DFT results

## Bi4Br2O9Te2 in P4mm
r²SCAN+rVV10 results
E_form: -1.3 eV atom⁻¹

## S3SbSr in C2/m
r²SCAN+rVV10 results
E_form: -1.1 eV atom⁻¹